Simulation summary

Within HSE06, W on Hf's site in HfO2 (Pca21) (net spin 0 μB at charge +2 and 1 μB at charge +1) is found to have a double donor level (+/2+) above Ev of 3.00 eV and a double donor level (+/2+) below Ec of 3.09 eV. Within r²SCAN, InAs (F-43m) (tensile loading in the [221] direction, uniaxial stress state) is found to have a tensile modulus at low strain of 86 GPa.